DFT-r2SCAN gives a (110)-oriented surface of magnesium oxide (MgO) (6.0 Å thick) an EA of 2.37 eV. In experiments on MgO (Fm-3m), the electron affinity is 1 eV. DFT (LDA) predicts that an ultrathin sheet of alpha-platinum dioxide in No. 164 (1 layer thick) has an EA of 5.61 eV.